Crystal	Space group	Theory	Calculated E$_g$^dir [eV]
ordered Sn$_{0.625}$Si$_{0.375}$	P$\bar{4}$3m	B3PW91	0.877